Computed values

antiperovskite Sc3InN (Pm-3m, cubic), In-site Li (Li(In)), 1 in 8 by DFT (r2SCAN) -> substitution energy 2.3 eV
ordered Ge0.5Si0.5NbSb (P-4m2, tetragonal), neutral Nb-on-Sb antisite (Nb(Sb)), 24-atom cell, from the pure elements by DFT (r2SCAN) -> E_form 2.4 eV
Hf5CuZn4 (P4/mmm, tetragonal), neutral Zn vacancy (V(Zn)) (site 1 of 2), 40-atom cell by DFT (r2SCAN) -> average outward breathing displacement of the defect's nearest neighbours -0.077 Å, displacement d_max of the most displaced host atom 0.086 Å
PtNi3 (R-3m, rhombohedral), (11-20) slab, 3.9 Å film by DFT (r2SCAN) -> surface energy per unit area 2.2 J m-2